| formula | symmetry | functional | min. optical phonon freq. at Γ (imag. as negative) [1/cm] |
|---|---|---|---|
| Ta2HfW5 | P-4m2 | HSE06 hybrid DFT | 114.7 |